Computed values

| Crystal | Space group | Functional | Volume [Å³ per atom] |
|---|---|---|---|
| NaGeP | P6_3mc | r²SCAN | 21.6 |